DFT results

free-standing 2H-phase WSe2 monolayer with one Se atom replaced by OH2
functional: r2SCAN+rVV10+SOC
remark: depends on the cell's size; the same atoms are lower as another defect; such values missed their lab check
(0/1-) level relative to the valence band maximum: 1.63 eV
(0/1-) level's depth below the conduction band minimum: -0.21 eV
defect level ε(0/-1) with respect to the vacuum level: -3.46 eV

rutile germania [P42/mnm], Tc on the Ge site, charge 0, spin 3/2, about D2h symmetry, nucleus: O with 2 Ge at 1.86 Å and 1 Tc at 1.98 Å, 1.98 Å from the atom with the most spin, mean of 2 alike
functional: r2SCAN on HSE06 geometries
remark: in a test radical the isotropic part was over 25% off the all-electron value
isotropic part of the ¹⁷O hyperfine tensor: -1.04 MHz
A_dip(¹⁷O) (A∥ = A_iso + 2A_dip): -2.58 MHz

zinc-blende gallium arsenide, Ga antisite on the As site next to Si on the As site, charge -1, Cs symmetry, local vibrational mode: the highest of 3
functional: HSE06 at r2SCAN's lattice
remark: the structure may be metastable in r2SCAN
ω_harm (64-site cell, 1 k-point): 398 cm-1

hydroxylated α-Al2O3(0001), with 15.3 bridging OH per nm², band of the bend of OH bonded to two Al (one mode per cell) at the reacting site before the step O-MoCl4* + H2O → O-MoCl3(OH)* + HCl (earlier: MoCl5 binds at O-H and loses Cl as HCl), 1.4 nm² cell
functional: rev-vdW-DF2
remark: such values missed their lab check in r2SCAN+rVV10
harm. freq.: 859 cm-1